First-principles data

With DFT (r2SCAN), we obtain for a (221)-oriented Ti2MoIr surface (space group Fm-3m, no. 225) a vacuum work function of 3.89 eV. Calculations on a (010)-oriented RuNb8Mo3O32 surface (space group P1, no. 1) with DFT (r2SCAN) (remark: may be polar) yield a surface energy σ of 0.66 J m-2. With DFT (r2SCAN), we obtain for ScRh4In3 (space group Im-3m, no. 229) a magnetic moment of 0.00 μB/atom. With r2SCAN+rVV10, we obtain for Ga4GeSb2Se (space group I-42m, no. 121) a rigidity modulus of 35 GPa and an elastic modulus of 87 GPa. With r2SCAN+rVV10, we obtain for Ge7MoTe16 (space group I-4, no. 82) a V/N of 33.3 Å³ per atom. With r2SCAN+rVV10, we obtain for a (102)-oriented Cu2InAlSe4 surface (space group I-4, no. 82) a surface energy σ of 0.63 J m-2. Calculations on Sr15Ni16MoO48 (space group P1, no. 1) with r2SCAN+U yield a K0 of 92 GPa. Calculations on a (100)-oriented antiperovskite Ti3InN surface with PET-MAD, on structures that it relaxed and DFT didn't (remark: on the Ti2N side of (100), O next to Ti, H to N) yield a dissociative adsorption energy of H2O with fragments on neighboring sites, relaxed and evaluated with a machine-learned potential of -1.74 eV.